| Formula | Symmetry | System | Theory | Remark | Result |
|---|---|---|---|---|---|
| ruthenium (Ru) | R-3m | (0001)-oriented surface, t_film = 10.7 Å | rev-vdW-DF2 | - | near-Fermi-level density of states (DOS, window half-width ≈ 0.2 eV) 1.104 states/eV per atom |
| Ir8Al7Co | Cmmm | middle pair | r2SCAN | - | near-Fermi-level density of states (DOS, window half-width ≈ 0.4 eV) 0.152 states/eV per atom; spin polarization ratio near the Fermi energy 3.22 %; net μ_spin per cell 5.124 μ_B; maximum local spin moment 2.080 μ_B |
| Ga5P2AsSb2 | Imm2 | - | PBEsol | - | shear sound speed (polycrystalline) 2.795 km s⁻¹; Debye temperature Θ_D from the average sound velocity 321.2 K |
| Mn2FeCo | R3m | - | MEAM (force field) | - | G_Hill 49.72 GPa; E_Hill 135.4 GPa; single-crystal elastic constant C11 247.8 GPa; single-crystal elastic constant C12 125.8 GPa; single-crystal elastic constant C13 113.2 GPa; single-crystal elastic constant C33 268.0 GPa |
| In8Te2Se3S3 | Pm | - | r2SCAN+D3(BJ) | - | cell parameter a 6.972 Å; length of lattice vector b 4.045 Å; lattice constant c 17.17 Å |
| CuAl5 | - | slab cut parallel to the (110) plane, approx. thickness: 9 Å, orientation: {111} (parent cubic basis), substitution: In for outermost Al | HSEsol | - | work function φ 4.13 eV |
| ScTa5Nb3 | Imm2 | - | LDA | - | calculated energy band gap 0.00 eV |
| tantalum monoxide (TaO) | Pm-3m | (110)-oriented surface, t_film = 9.9 Å | HISS | doubtful | work function φ 3.10 eV |